Computed values

crystal	space group	functional	volume per atom [Å³ per atom]
Cs2Y2Hg2SeS5	Amm2	vdW-DF-cx	28.2
Al3InSb4	P-43m, No. 215	DFT-LDA	29.4
Rb2SnF6	P-3m1	DFT (PBE)	18.2
S6SeSn2TaTeV	P3m1, No. 156	rVV10	23.2
In2GaAlSb4	Pmm2	DFT (PBE)	33.5
Al2AsGa3P4	Imm2, No. 44	SevenNet-l3i5 (machine-learned potential)	21.3
Al4AsSb3	Amm2, No. 38	DFT-LDA	26.8
Ag3CuI4	P-43m	r2SCAN meta-GGA	33.3